Simulation summary

amorphous Al53B47 oxynitride with 15% N was studied in r²SCAN+rVV10 (remark: a learned potential made the glass), where its longitudinal sound speed c_L equals 7.43 km s⁻¹ and its v_T equals 4.03 km s⁻¹.
amorphous silicon barium boron lanthanum oxide (Si₀.₄₅Ba₀.₃B₀.₁₈La₀.₀₇O₁.₅₇₅) was studied in r²SCAN+rVV10 (remark: a learned potential made the glass), where its longitudinal sound speed c_L equals 4.33 km s⁻¹ and its v_T equals 2.29 km s⁻¹.
Within r²SCAN+rVV10, amorphous Si61Al15Mg13B11 oxynitride with 45% N (remark: a learned potential made the glass) is found to have a longitudinal sound speed c_L of 8.03 km s⁻¹ and a v_T of 4.63 km s⁻¹.
a-SiAlBON (26.8 at.% Si, 12.4 at.% Al, 2.1 at.% B, 25.9 at.% O and 32.9 at.% N) was studied in r²SCAN+rVV10 (remark: a learned potential made the glass), where its longitudinal sound speed c_L equals 8.86 km s⁻¹ and its v_T equals 5.04 km s⁻¹.
Within r²SCAN+rVV10, amorphous boron lithium aluminum oxide (B₀.₅₇Li₀.₃₅Al₀.₀₈O₁.₁₅) (remark: a learned potential made the glass) is found to have a longitudinal sound speed c_L of 5.86 km s⁻¹ and a v_T of 3.22 km s⁻¹.
Within r²SCAN+rVV10, a-AlBSiON (16.8 at.% Al, 13.8 at.% B, 12.5 at.% Si, 29 at.% O and 27.9 at.% N) (remark: a learned potential made the glass) is found to have a longitudinal sound speed c_L of 8.40 km s⁻¹ and a v_T of 4.81 km s⁻¹.
Within r²SCAN+rVV10, a-Nb-Ta-O (cation ratio Nb:Ta = 72:28) (remark: a learned potential made the glass; the cells have voids) is found to have a longitudinal sound speed c_L of 4.06 km s⁻¹ and a v_T of 2.32 km s⁻¹.
Within r²SCAN+rVV10, amorphous Si63B37 oxide (remark: a learned potential made the glass) is found to have a longitudinal sound speed c_L of 4.98 km s⁻¹ and a v_T of 2.85 km s⁻¹.
a-SiBMgON (32.5 at.% Si, 5.3 at.% B, 3.3 at.% Mg, 24.1 at.% O and 34.7 at.% N) was studied in r²SCAN+rVV10 (remark: a learned potential made the glass), where its longitudinal sound speed c_L equals 8.49 km s⁻¹ and its v_T equals 4.88 km s⁻¹.
amorphous silicon boron aluminum barium oxide (Si₀.₅₉B₀.₂₉Al₀.₀₇Ba₀.₀₅O₁.₇₇) was studied in r²SCAN+rVV10 (remark: a learned potential made the glass), where its longitudinal sound speed c_L equals 4.75 km s⁻¹ and its v_T equals 2.84 km s⁻¹.
amorphous silicon boron oxide (Si₀.₅₃B₀.₄₇O₁.₇₆₅) was studied in r²SCAN+rVV10 (remark: a learned potential made the glass; the cells have voids), where its longitudinal sound speed c_L equals 4.57 km s⁻¹ and its v_T equals 2.70 km s⁻¹.
a-SiBON (38.8 at.% Si, 3.8 at.% B, 5.7 at.% O and 51.7 at.% N) was studied in r²SCAN+rVV10 (remark: a learned potential made the glass), where its longitudinal sound speed c_L equals 9.79 km s⁻¹ and its v_T equals 5.66 km s⁻¹.